Simulation summary

Compound  Symmetry  System  Functional  Result
CsAgO  I4/mmm  on the lattice of CsAuO  optB88-vdW  theoretical electronic band gap 1.56 eV
IrV5  Cmmm, No. 65  -  rVV10  volume 13.6 Å^3/atom